- α-quartz SiO2 [P3221], S on O's site next to interstitial H, charge 0, spin 1/2, about C1 symmetry, nucleus: O with 2 Si at 1.61 Å, 2.57 Å from the atom with the most spin: HSE (remark: this charge is never the stable one) smallest-magnitude principal value of the ¹⁷O hyperfine tensor -4.08 MHz, ¹⁷O HFC principal value Aii (second largest in magnitude) -4.13 MHz, largest-magnitude principal value of the ¹⁷O hyperfine tensor -13.9 MHz, core contribution to the ¹⁷O Fermi contact term 2.33 MHz
- monoclinic Ga2O3, defect pair of a lithium substitutional on gallium and an iron substitutional on gallium (Li_{Ga}–Fe_{Ga}), charge -1, spin 2, on the Ga site with 4 O at a mean 1.84 Å and the Ga site with 6 O at a mean 2.00 Å, about C1 symmetry, nucleus: O with 3 Ga at 1.86 to 2.07 Å and 1 Fe at 2.12 Å, 2.12 Å from the atom with the most spin: HSE smallest-magnitude principal value of the ¹⁷O hyperfine tensor -6.80 MHz, ¹⁷O HFC principal value Aii (second largest in magnitude) -7.62 MHz, largest-magnitude principal value of the ¹⁷O hyperfine tensor -15.1 MHz, core contribution to the ¹⁷O Fermi contact term 1.57 MHz